First-principles data

When Ga5P3Te3 (Pmm2) is calculated with HSE06, the net spin moment is 0.00 μ_B/atom.
When CsErTe3Zn (Cmcm) is calculated with HSE06 (remark: 4f moments left out), the net spin moment is 0.00 μ_B/atom.
When MgNa2O4Si (Pc) is calculated with r²SCAN+rVV10, the net spin moment is 0.00 μ_B/atom.
When KGaTe2 (I-42d) is calculated with HSE06, the net spin moment is 0.00 μ_B/atom.
We ran r²SCAN on ordered CaMg0.5Zn0.5 (Fm-3m) and found that its net spin moment is 0.00 μ_B/atom.
We ran r²SCAN on Ga2Mg4Nd (Cmmm) (remark: 4f moments left out) and found that its net spin moment is 0.00 μ_B/atom.
We ran r²SCAN on HNaO9Si3Sr2 (P-1) and found that its net spin moment is 0.00 μ_B/atom.
When Dy4GaNi3 (Pmm2) is calculated with r²SCAN (remark: 4f moments left out), the net spin moment is 0.00 μ_B/atom.
We ran r²SCANh on In5Lu6O18Ti (Cm) and found that its net spin moment is 0.00 μ_B/atom.
When C2HfNb2 (R-3m) is calculated with r²SCAN, the net spin moment is 0.00 μ_B/atom.
When forsterite (Mg2SiO4) (Pnma) is calculated with HSEsol, the net spin moment is 0.00 μ_B/atom.
When BaLa2Te4 (Pnma) is calculated with r²SCAN, the net spin moment is 0.00 μ_B/atom.
When ordered PbZr0.75Ti0.25O3 (P1) is calculated with HSE06, the net spin moment is 0.00 μ_B/atom.
We ran r²SCAN+rVV10 on Ga3IrLa4 (Pmm2) and found that its net spin moment is 0.00 μ_B/atom.
We ran r²SCANh on Ag4Ga3O32S8Y (C2/m) and found that its net spin moment is 0.00 μ_B/atom.
When MoNb2Ti (F-43m) is calculated with r²SCAN, the net spin moment is 0.00 μ_B/atom.
When HgPt2S3 (R-3m) is calculated with r²SCAN+rVV10, the net spin moment is 0.00 μ_B/atom.
When CaLa4N4 (I4/m) is calculated with r²SCAN (remark: the magnetic order is undecided), the net spin moment is 0.11 μ_B/atom.
We ran r²SCAN on Ba2CuS3 (Pnma) (remark: the magnetic order is undecided) and found that its net spin moment is 0.00 μ_B/atom.
We ran r²SCAN+rVV10 on ordered ZnSe0.5S0.5 (P-4m2) and found that its net spin moment is 0.00 μ_B/atom.
We ran HSE06+D3 on CdKSe3Y (Cmcm) and found that its net spin moment is 0.00 μ_B/atom.
When Ag8Ge7NbP24Si8 (Cm) is calculated with r²SCAN, the net spin moment is 0.00 μ_B/atom.
When Ti5Ga3 (P63/mcm) is calculated with r²SCAN+rVV10, the net spin moment is 0.22 μ_B/atom.
We ran r²SCAN on Ge2O6Sn (P42/mnm) and found that its net spin moment is 0.00 μ_B/atom.
We ran r²SCAN on LiSmS2 (I41/amd) (remark: 4f moments left out) and found that its net spin moment is 0.00 μ_B/atom.
We ran HSEsol on Ag16Al8In8PoSe31 (P1) and found that its net spin moment is 0.00 μ_B/atom.
We ran r²SCAN on BaO7Si2Zn2 (Cmcm) and found that its net spin moment is 0.00 μ_B/atom.
We ran r²SCAN on BiInO6Te (P-31c) and found that its net spin moment is 0.00 μ_B/atom.
We ran r²SCAN on O6Rb2TeTi (Fm-3m) and found that its net spin moment is 0.00 μ_B/atom.
When Cu2Rb2Te4Zr (C222) is calculated with r²SCAN+rVV10, the net spin moment is 0.00 μ_B/atom.
We ran HSE06 on Fe-langasite Fe3O14SbSi2Sr3 (remark: the magnetic order is undecided) and found that its net spin moment is 0.22 μ_B/atom.
We ran r²SCAN on MnFe7 (I4/mmm) and found that its net spin moment is 2.79 μ_B/atom.